Computed values

Task: estimate the DFT-r2SCAN result for Sc₂TiC₃ (space group P3̄m1).
Answer: average DOS within approximately ±0.2 eV of the Fermi level 0.504 states/eV per atom

Q: What does TM give for Pt₂Cu₃Au₃ (space group P2/m) (P2/m atomic arrangement with 67% mixed pairs)?
A: The average DOS within approximately ±0.2 eV of the Fermi level is 0.351 states/eV per atom.

Task: estimate the DFT-PBEsol result for Si2BGe (space group C2/m) (on the lattice of Si2CGe) (remark: doubtful: a label or description may not fit the structure that was computed).
Answer: average DOS within approximately ±0.2 eV of the Fermi level 0.427 states/eV per atom

Task: estimate the DFT-HSE06 result for Ca₂La₂Pd₂CuAg (space group Cm) (pressure: 1 GPa).
Answer: average DOS within approximately ±0.2 eV of the Fermi level 0.560 states/eV per atom